First-principles data

[r2SCAN on HSE06 geometries] rocksalt MgO, complex formed by a N-on-O substitution and a missing Mg atom, charge +1, spin 1, about Cs symmetry, nucleus: O with 1 N at 1.30 Å and 4 Mg at 2.16 to 2.45 Å, 1.3 Å from the atom with the most spin (remark: in a test radical the isotropic part was over 25% off the all-electron value): isotropic ¹⁷O hyperfine constant A_iso = -26.6 MHz, ¹⁷O dipolar hyperfine coupling T (A∥ = a_iso + 2T) = 15.9 MHz
[PBEsol on HSE06 geometries] rutile TiO2, Os-on-Ti substitution, charge +1, spin 3/2, about D2h symmetry, nucleus: O with 1 Os at 1.94 Å and 2 Ti at 2.00 to 2.01 Å, 1.94 Å from the atom with the most spin, mean of 4 alike: isotropic ¹⁷O hyperfine constant A_iso = -0.61 MHz, ¹⁷O dipolar hyperfine coupling T (A∥ = a_iso + 2T) = 4.01 MHz, quadrupolar coupling constant χ of oxygen-17 = -2.91 MHz, N↑ − N↓ in the atom's Voronoi cell = 0.161 electrons
[PBEsol on HSE06 geometries] HfZrO4 [Pc], complex formed by a W-on-Hf substitution and H at an interstitial site, polar orthorhombic phase, Hf and Zr in alternate (001) planes, charge +1, spin 1, about C1 symmetry, nucleus: O with 1 H at 0.97 Å, 1 W at 2.13 Å, 1 Hf at 2.27 Å and 1 Zr at 2.36 Å, 2.13 Å from the atom with the most spin: isotropic ¹⁷O hyperfine constant A_iso = 2.74 MHz, ¹⁷O dipolar hyperfine coupling T (A∥ = a_iso + 2T) = 1.12 MHz, quadrupolar coupling constant χ of oxygen-17 = -5.05 MHz, N↑ − N↓ in the atom's Voronoi cell = 0.048 electrons
[DD-PBE0 on HSE06 geometries] m-HfO2, complex formed by an In-on-Hf substitution and a S-on-O substitution, charge 0, spin 1/2, on the O site with 3 Hf at a mean 2.08 Å, about C1 symmetry, nucleus: O with 4 Hf at 2.15 to 2.24 Å, 2.85 Å from the atom with the most spin (remark: this charge is never the stable one): isotropic ¹⁷O hyperfine constant A_iso = -12.1 MHz, ¹⁷O dipolar hyperfine coupling T (A∥ = a_iso + 2T) = -5.94 MHz, quadrupolar coupling constant χ of oxygen-17 = -0.61 MHz, N↑ − N↓ in the atom's Voronoi cell = 0.039 electrons
[r2SCAN on HSE06 geometries] monoclinic Ga2O3, Rh-on-Ga substitution, charge +1, spin 1/2, on the Ga site with 6 O at a mean 2.00 Å, about Cs symmetry, nucleus: O with 2 Ga at 1.88 Å and 1 Rh at 1.93 Å, 1.93 Å from the atom with the most spin (remark: in a test radical the isotropic part was over 25% off the all-electron value): isotropic ¹⁷O hyperfine constant A_iso = -25.8 MHz, ¹⁷O dipolar hyperfine coupling T (A∥ = a_iso + 2T) = -27.4 MHz
[DD-PBE0 on HSE06 geometries] theta-Al2O3, complex formed by a Ga-on-Al substitution and H at an interstitial site, charge 0, spin 1/2, on the Al site with 4 O at a mean 1.77 Å, about C1 symmetry, nucleus: O with 1 Ga at 1.89 Å and 3 Al at 1.93 to 1.98 Å, 2.28 Å from the atom with the most spin (remark: this charge is never the stable one): isotropic ¹⁷O hyperfine constant A_iso = -32.7 MHz, ¹⁷O dipolar hyperfine coupling T (A∥ = a_iso + 2T) = -6.45 MHz, quadrupolar coupling constant χ of oxygen-17 = -2.24 MHz, N↑ − N↓ in the atom's Voronoi cell = 0.036 electrons
[r2SCAN on HSE06 geometries] monoclinic ZrO2 [P21/c], Ga on Zr's site next to Ti on Zr's site, charge 0, spin 1/2, about C1 symmetry, nucleus: O with 1 Ti at 2.08 Å and 3 Zr at 2.19 to 2.38 Å, 2.47 Å from the atom with the most spin (remark: a lower, rearranged state exists; in a test radical the isotropic part was over 25% off the all-electron value): isotropic ¹⁷O hyperfine constant A_iso = -24.5 MHz, ¹⁷O dipolar hyperfine coupling T (A∥ = a_iso + 2T) = -14.4 MHz
[HSE06 hybrid DFT] α-quartz GeO2 [P3121], N on O's site next to N on O's site, charge +1, spin 1/2, about C1 symmetry, nucleus: O with 2 Ge at 1.72 to 1.75 Å, 3.66 Å from the atom with the most spin: isotropic ¹⁷O hyperfine constant A_iso = -4.16 MHz, ¹⁷O dipolar hyperfine coupling T (A∥ = a_iso + 2T) = -1.67 MHz, quadrupolar coupling constant χ of oxygen-17 = -7.78 MHz, ηQ = 0.52, N↑ − N↓ in the atom's Voronoi cell = 0.009 electrons, s-orbital spin population in the atom's PAW sphere = 0.001 electrons
[r2SCAN on HSE06 geometries] InGaZnO4 [P2/m], Tc on Ga's site, Ga and Zn ordered in rows, charge +1, spin 3/2, about Cs symmetry, nucleus: O with 1 Ga at 1.87 Å, 1 Tc at 1.96 Å and 1 Zn at 2.05 Å, 1.96 Å from the atom with the most spin, mean of 2 alike (remark: in a test radical the isotropic part was over 25% off the all-electron value): isotropic ¹⁷O hyperfine constant A_iso = -20.9 MHz, ¹⁷O dipolar hyperfine coupling T (A∥ = a_iso + 2T) = 3.98 MHz
[DD-PBE0 on HSE06 geometries] HfSiO4 [I41/amd], B on Si's site next to Ti on Hf's site, charge 0, spin 1/2, about Cs symmetry, nucleus: O with 1 Si at 1.64 Å, 1 Ti at 2.02 Å and 1 Hf at 2.31 Å, 2.84 Å from the atom with the most spin, mean of 2 alike (remark: a lower, rearranged state exists): isotropic ¹⁷O hyperfine constant A_iso = -3.85 MHz, ¹⁷O dipolar hyperfine coupling T (A∥ = a_iso + 2T) = -2.93 MHz, quadrupolar coupling constant χ of oxygen-17 = -3.46 MHz, N↑ − N↓ in the atom's Voronoi cell = 0.016 electrons
[HSE06 hybrid DFT] rutile SnO2 [P42/mnm], complex formed by an Al-on-Sn substitution and a Sb-on-Sn substitution, charge +1, spin 1/2, about C1 symmetry, nucleus: O with 1 Al at 2.12 Å and 2 Sn at 2.22 Å, with the most spin: isotropic ¹⁷O hyperfine constant A_iso = -52.1 MHz, ¹⁷O dipolar hyperfine coupling T (A∥ = a_iso + 2T) = -130 MHz, quadrupolar coupling constant χ of oxygen-17 = -13.0 MHz, ηQ = 0.03, N↑ − N↓ in the atom's Voronoi cell = 0.887 electrons, s-orbital spin population in the atom's PAW sphere = 0.013 electrons
[r2SCAN on HSE06 geometries] cubic Y2O3 [Ia-3], complex formed by a F-on-O substitution and H at an interstitial site, charge -1, spin 1/2, about C1 symmetry, nucleus: O with 4 Y at 2.22 to 2.30 Å, 4.05 Å from the atom with the most spin (remark: in a test radical the isotropic part was over 25% off the all-electron value): isotropic ¹⁷O hyperfine constant A_iso = -16.9 MHz, ¹⁷O dipolar hyperfine coupling T (A∥ = a_iso + 2T) = -3.85 MHz
[r2SCAN on HSE06 geometries] bixbyite In2O3, complex formed by a Ga-on-In substitution and an O interstitial, charge +1, spin 1/2, on the In site with 6 O at a mean 2.19 Å, about C1 symmetry, nucleus: O with 1 O at 1.32 Å, 1 Ga at 2.01 Å and 1 In at 2.43 Å, part of the defect and with the most spin (remark: in a test radical the isotropic part was over 25% off the all-electron value): isotropic ¹⁷O hyperfine constant A_iso = -72.6 MHz, ¹⁷O dipolar hyperfine coupling T (A∥ = a_iso + 2T) = -93.0 MHz
[DD-PBE0 on HSE06 geometries] wurtzite ZnO, Cr-on-Zn substitution, charge +1, spin 3/2, about Cs symmetry, nucleus: O with 1 Cr at 1.91 Å and 3 Zn at 1.99 to 2.04 Å, 1.91 Å from the atom with the most spin, mean of 2 alike: isotropic ¹⁷O hyperfine constant A_iso = -8.93 MHz, ¹⁷O dipolar hyperfine coupling T (A∥ = a_iso + 2T) = -2.51 MHz, quadrupolar coupling constant χ of oxygen-17 = 1.16 MHz, N↑ − N↓ in the atom's Voronoi cell = 0.053 electrons
[DD-PBE0 on HSE06 geometries] tetragonal ZrSiO4 [I41/amd], complex formed by a N-on-O substitution and an Y-on-Zr substitution, charge 0, spin 1, about Cs symmetry, nucleus: O with 1 Si at 1.63 Å and 2 Zr at 2.15 to 2.30 Å, 2.6 Å from the atom with the most spin, mean of 2 alike: isotropic ¹⁷O hyperfine constant A_iso = -8.33 MHz, ¹⁷O dipolar hyperfine coupling T (A∥ = a_iso + 2T) = -5.62 MHz, quadrupolar coupling constant χ of oxygen-17 = -2.46 MHz, N↑ − N↓ in the atom's Voronoi cell = 0.060 electrons
[PBEsol on HSE06 geometries] hexagonal La2O3 [P-3m1], Ni on La's site, charge -2, spin 1/2, about C1 symmetry, nucleus: O with 1 Ni at 2.10 Å and 5 La at 2.58 to 2.84 Å, 2.1 Å from the atom with the most spin: isotropic ¹⁷O hyperfine constant A_iso = -29.7 MHz, ¹⁷O dipolar hyperfine coupling T (A∥ = a_iso + 2T) = -13.8 MHz, quadrupolar coupling constant χ of oxygen-17 = -2.56 MHz, N↑ − N↓ in the atom's Voronoi cell = 0.083 electrons
[DD-PBE0 on HSE06 geometries] α-quartz SiO2 [P3221], S on O's site next to Zr on Si's site, charge -1, spin 1/2, about C1 symmetry, nucleus: O with 2 Si at 1.61 to 1.62 Å, 3.49 Å from the atom with the most spin: isotropic ¹⁷O hyperfine constant A_iso = -9.65 MHz, ¹⁷O dipolar hyperfine coupling T (A∥ = a_iso + 2T) = -0.85 MHz, quadrupolar coupling constant χ of oxygen-17 = -5.59 MHz, N↑ − N↓ in the atom's Voronoi cell = 0.023 electrons